DFT results

Formula & System & Method & Remark & Result \\
\hline
(0001) face of beta-Si3N4 carrying 6.0 NH2 sites and 6.0 NH sites per nm² & band of the bend of NH bonded to two Si (the higher in wavenumber of 2 such; one mode per cell) at the reacting site before the step N-H* + Hf(NEtMe)4 → N-Hf(NEtMe)3* + HNEtMe, 1.5 nm² cell & PBEsol & not checked against measurements; rough, from few k-points & IR intensity per cell summed over both in-plane directions 240 km/mol \\
clean (2 × 1) Si(001) surface & band of the antisymmetric Si-Cl stretch of Cl bonded to Si (one mode per cell) at the reacting site after the step SiH2Cl2(g) → SiHCl2* + H* (at the two atoms of one dimer (bare Ge and bare Ge)), 2.4 nm² cell & r²SCAN+rVV10 & not checked against measurements; this method's intensities are noisy on Si and Ge, and weak ones by twofold or more; the product may have lower forms & IR intensity per cell from the dynamic dipole normal to the surface 0.4 km/mol \\